Computed values

Q: What does r2SCAN molecular dynamics give for the recoil ejection of Hf from the surface of rearranged form of bare monoclinic HfO2(001), then modified (added HCl: 0.9 per nm²) (kick along the outward normal to the Hf atom, which has 5 Hf-O and 1 Hf-Cl bonds to the surface and lies 1.97 Å below the highest atom, 1.06 nm² cell at 0 K, one trajectory after a recoil of 17.58 eV, the departing fragment being the kicked atoms with any ligands that hung on them, less any that have broken away) (remark: may be off, as the trajectory didn't conserve energy well)?
A: The spin moment integrated in the departing fragment's atomic spheres at 112.3 fs is 0.00 μB, the spin moment integrated in the departing fragment's atomic spheres at 145.3 fs is 0.00 μB, the spin moment integrated in the departing fragment's atomic spheres at 182.8 fs is 0.00 μB and the spin moment integrated in the departing fragment's atomic spheres at 224.8 fs is 0.00 μB.

Task: estimate the r2SCAN molecular dynamics result for the recoil ejection of SO from the surface of monolayer of MoS2, then modified (S replaced by 2 O: 2.9 per nm²) (outward normal recoil of the entire SO group, E = 2.449 eV (2 S-O bonds to the substrate, S depth 0.87 Å from the topmost atom), 1.40 nm² lateral cell, 0 K, 1 trajectory, ejected fragment = kicked atoms + ligands carried along − any that split off) (remark: may be off, as the trajectory didn't conserve energy well).
Answer: spin moment integrated in the departing fragment's atomic spheres at 19.81 fs 0.00 μB, spin moment integrated in the departing fragment's atomic spheres at 40.81 fs 0.01 μB, spin moment integrated in the departing fragment's atomic spheres at 67.81 fs 0.00 μB, spin moment integrated in the departing fragment's atomic spheres at 103.81 fs 0.01 μB, spin moment integrated in the departing fragment's atomic spheres at 163.81 fs 0.00 μB and spin moment integrated in the departing fragment's atomic spheres at 394.8 fs 0.00 μB